According to r2SCAN+D3(BJ), intermetallic YbGa (Pm-3m, cubic) (remark: doubtful: it includes the strain energy of another functional's geometry) has a formation energy from the elements of -0.68 eV/atom.
At the GGA-PBEsol level, ordered RbCl<sub>0.8</sub>I<sub>0.2</sub> (C2/m, monoclinic) shows a formation energy from the elements of -1.92 eV/atom.
At the MACE-MPA-0 (machine-learned potential) level, the strontium calcium phosphide Sr<sub>2</sub>CaP<sub>4</sub> (Fdd2, orthorhombic) shows a formation energy from the elements of -0.93 eV/atom.
According to r2SCAN+SOC, Pb3CdSeTe3 (Cm) (remark: doubtful: it includes the strain energy of another functional's geometry) has a formation energy from the elements of -0.45 eV/atom.
At the r²SCAN level, Al<sub>2</sub>PN (Cm, monoclinic) shows a formation energy from the elements of -1.03 eV/atom.
According to PET-OMat-S (machine-learned potential), intermetallic Zr<sub>6</sub>FeCo<sub>5</sub> (Cmmm, orthorhombic) has a formation energy from the elements of -0.29 eV/atom.
According to HSE, intermetallic Ba<sub>5</sub>Zn<sub>6</sub> (P-6m2, hexagonal) (remark: doubtful: it includes the strain energy of another functional's geometry) has a formation energy from the elements of -0.13 eV/atom.
According to BEEF-vdW, HfTi<sub>2</sub>GeO<sub>8</sub> (Immm, orthorhombic) (remark: doubtful: it includes the strain energy of another functional's geometry) has a formation energy from the elements of -2.78 eV/atom.